{"formula": "Zr₄Nb₄Ni", "sg": "Cmc2₁", "xc": "linear response in r2SCAN", "EPC constant λ": 1.06}